Computed values

At the PBEsol level, a (100)-oriented surface of monoclinic Mn₃Zn₂Ga₂ (C2/m) (slab thickness = 13.4 Å) shows a vacuum work function of 4.31 eV.